Crystal  System  Functional  Remark  Binding energy E_b of the hafnium 4f7/2 level with respect to the vacuum level of the surface without adsorbates (calibrated to one measured line) [eV]
hydroxylated monoclinic HfO2(-111), with 2.3 terminal OH and 2.3 bridging OH per nm²  surface Hf atom (bonded to 5 O, and to S of the adsorbate; 1.6 Å below the adsorbate-free surface's top heavy atom) beside adsorbed atomic S, coverage 0.76 per nm²  PBEsol ΔSCF on r2SCAN+rVV10 geometries  its lab check passed, but had no case like this; its calibration, in a metal, may not carry over; a bond of the surface opens; less sure for a transition metal in a compound  20.95